Calculated properties

[r2SCAN+U shifted to the HSE06 gap] double perovskite Sr2MnMoO6 [P2_1/c, no. 14]: refractive index at long wavelengths = 2.29, electronic permittivity = 5.24, refractive index at 589 nm = 2.53, birefringence at long wavelengths = 0.008, birefringence at 589 nm = 0.034, onset of direct absorption at 1 per μm = 2.36 eV
[DFT-r2SCAN] Cs2SrPuO4 [P2/m, no. 10]: electron density of states mass = 6.2 m_e, effective density of conduction states at 300 K = 3.9e+20 per cm³, distance to the next conduction band of its spin = 0.04 eV, hole mass = 15 m_e, hole density of states mass = 12 m_e, effective density of valence states at 300 K = 9.8e+20 per cm³
[DFT-r2SCAN] ScZrAl [P4/nmm]: quadrupole coupling size (Zr) = 2.26 MHz, highest NQR line (Zr) = 0.678 MHz, field gradient Vzz (Al) = -2.15 ×10²¹ V/m², field gradient's asymmetry (Al) = 0.00, quadrupole coupling size (Al) = 7.60 MHz, highest NQR line (Al) = 2.28 MHz
[DFT-r2SCAN] Cs3Bi(AsO4)2 [P-3m1, no. 164]: electron effective mass = 0.47 m_e